1. triclinic SrCaCr(PO₄)₂ in P1̄, #2: Boltzmann equation in r2SCAN+U (remark: without scattering by spins) lattice thermal conductivity anisotropy κ_max/κ_min at room temperature (r2SCAN+U, BTE) 1.53, smallest principal value of the lattice thermal conductivity tensor at room temperature from the Boltzmann transport equation with r²SCAN+U 1.60 W/m·K, r2SCAN+U direction-averaged lattice thermal conductivity κ_L at room temperature 2.00 W/m·K